Calculated properties

orthorhombic Mg1 S8 Sb1 Sc3 Zn1 [Pmm2, orthorhombic]
functional: G0W0 from r²SCAN, with spin-orbit coupling where it matters, at 300 K
valence-band density of states mass from G₀W₀: 2.49 m₀

orthorhombic Ag2 Al1 [Cmcm, orthorhombic]
functional: r²SCAN+rVV10
calculated band gap: 0.0 eV

chalcopyrite cadmium tin phosphide [I-42d, tetragonal]
functional: an optimally tuned hybrid (PBE-based, with a spin-orbit correction)
calculated difference between the minimum direct gap and the fundamental gap with the optimally tuned hybrid functional: 0.00 eV

TaW2O7F2 [C2]
functional: r²SCAN
ρ_calc: 6.74 g cm⁻³
E_hull (compound itself excluded from the hull): 10 meV per atom
cohesive energy (E_coh): 6.46 eV/atom
total density of states (TDOS) at EF: 0.21 per eV per atom

rhombohedral antimony trisulfide [R-3m, rhombohedral]
functional: r²SCAN+rVV10
ρ_calc: 4.63 g cm⁻³
E_hull (compound itself excluded from the hull): 76 meV per atom
cohesive energy (E_coh): 3.21 eV/atom
observed: Sb2S3 (Pnma): cohesive energy = 3.12 eV per atom (heats of formation); Sb2S3 (black, Pnma): density = 4.64 g/cm³ (298 K)

monoclinic I8 Li7 [C2, monoclinic]
functional: r²SCAN+D4
ρ_calc: 3.53 g cm⁻³
E_hull (compound itself excluded from the hull): 8 meV per atom

CaSc2Se4 [P2/m]
functional: r²SCAN+rVV10
average volume per atom: 25 Å^3/atom

CuAl3Sb2Te2 [P-4m2], temperature: 300
functional: r²SCAN
lattice contribution to the thermal conductivity at 300 K, maximized over direction (Boltzmann equation, r2SCAN functional): 17.11 W/(m K)
isotropic average of the lattice thermal conductivity tensor at 300 K without isotopic disorder (phonon Boltzmann equation, r2SCAN meta-GGA): 15.34 W/(m K)
4-phonon to total scattering rate ratio for heat-carrying modes (phonon BTE, r2SCAN, 300 K): 17.3 %
phonon mean-free-path at a normalised accumulated thermal conductivity of 0.5 at 300 K (Peierls–Boltzmann equation, r²SCAN): 127.9 nm
κ_lat along the a axis at 300 K from the phonon Boltzmann equation in r2SCAN: 17.11 W/(m K)
b-axis lattice thermal conductivity at 300 K from the Boltzmann transport equation with r2SCAN: 17.11 W/(m K)

orthorhombic Se4 Y3 [Cmmm, orthorhombic]
functional: r²SCAN
K0: 58 GPa

orthorhombic K1 Te1 Tl1 [Pnma, orthorhombic]
functional: r²SCAN+rVV10
shear modulus G: 7 GPa
Young's modulus E: 17 GPa

orthorhombic Hf1 N6 Re2 W1 [C222_1, orthorhombic], temperature: 300
functional: Boltzmann equation in PET-MAD, on a structure that the potential relaxed and DFT didn't
proportion of lattice thermal conductivity due to interband phonon tunnelling at 300 K (Boltzmann transport, machine-learned interatomic potential): 0.78 %
four-phonon scattering fraction for heat-carrying phonons at 300 K (BTE, MLIP): 5.3 %
MFP below which phonons contribute 50% of κ_lat at 300 K (ML potential, BTE): 54.0 nm
κL along a at 300 K (MLIP, BTE): 26.29 W/(m K)
lattice thermal conductivity along the b axis at 300 K from the Boltzmann transport equation with a machine-learning potential: 25.61 W/(m K)
c-axis phonon thermal conductivity κph at T = 300 K (Boltzmann transport equation, MLFF): 10.29 W/(m K)

shandite-type Pd3Pb2S2 (0001)
functional: r²SCAN
vacuum work function: 4.6 eV